PET-MAD-S 1.6 (machine-learned potential) predicts that rhombohedral SnZrVSe$_{6}$ (space group R3, no. 146) (remark: doubtful: it includes the strain energy of another functional's geometry) has an enthalpy of formation of -0.84 eV per atom.